Simulation summary

Formula  Space group  System  Theory  Remark  Result
TaNi  P4/nmm  (001) surface, 5.8 Å film  HSE06  doubtful: it includes the strain energy of another functional's geometry  surface energy γ 3.90 J m⁻²
tetragonal Ga2Ni5Sb  I4/mmm  neutral gallium antisite on the antimony site, 32-site supercell  r2SCAN+SOC  -  density of states N(E) averaged over approximately EF ± 0.4 eV 0.539 states/eV per atom
monoclinic Ru3W3NbTa5  Pm  neutral tantalum antisite on the ruthenium site (site 3 of 3), 24-atom supercell, elemental reference states  vdW-DF3-opt1  doubtful: it includes the strain energy of another functional's geometry  energy of formation 0.70 eV
trigonal Al6OsReU4  P-3m1  -  PBEsol  doubtful: the cells may differ in a second way, such as a distortion that only some of them made, so their differences needn't come from the stated change  magnetic moment 0.68 μB/atom
tetragonal SnSc8Sb5  I-4  lead dopant on an antimony site (site 1 of 2), site fraction 1/10  HSE06  -  density of states N(E) averaged over approximately EF ± 0.4 eV 0.779 states/eV per atom
YAuBi2  C2/m  -  r2SCAN  -  unit-cell edge length a 6.515 Å; b 6.515 Å; cell length c 10.44 Å
Cs3CoH6  Fm-3m  (110) surface, 6.2 Å film  PBEsol  -  E_vac − E_CBM 1.19 eV
rhombohedral Co6W7  R-3m  (10-11) surface plane, 4.1 Å slab  PBEsol  -  density of states N(E) averaged over approximately EF ± 0.2 eV 1.507 states/eV per atom
Mn2AgAuCu2Al2  P-4m2  -  PET-OMat-S (machine-learned potential)  -  atomic volume 14.7 A^3/atom
tetragonal iridium  I4/mmm  substitutional niobium, site fraction 1/36  rev-vdW-DF2  doubtful: it includes the strain energy of another functional's geometry  substitution energy -2.14 eV
SrAgGe3  I4mm  neutral Ag vacancy, 25-atom cell, from the pure elements  PBEsol  -  energy of formation 0.62 eV
rhombohedral SnGe4S4Te  R3m  (11-20) surface plane, 3.9 Å slab  HSE06  doubtful: it includes the strain energy of another functional's geometry  surface energy γ 0.02 J m⁻²